{"compound": "alpha-Al2O3", "space_group": "R-3c", "system": "interstitial Ni, charge -1, spin 1/2, about C1 symmetry, nucleus: Al with 6 O at 1.91 to 2.01 Å and 1 Ni at 2.22 Å, 2.22 Å from the atom with the most spin", "method": "DD-PBE0 on HSE06 geometries", "remark": "this charge is never the stable one; the isotropic part lacks core polarization", "²⁷Al isotropic hyperfine coupling constant [MHz]": 157, "b(²⁷Al) = (A_∥ − A_iso)/2 [MHz]": 7.08}
{"compound": "wurtzite AlN", "system": "Mg_Al-Va_Al pair, charge -1, spin 3/2, about Cs symmetry, nucleus: Al with 4 N at 1.87 to 1.89 Å, 3.74 Å from the atom with the most spin, mean of 2 alike", "method": "r2SCAN on HSE06 geometries", "remark": "the isotropic part lacks core polarization", "²⁷Al isotropic hyperfine coupling constant [MHz]": -8.89, "b(²⁷Al) = (A_∥ − A_iso)/2 [MHz]": 0.29}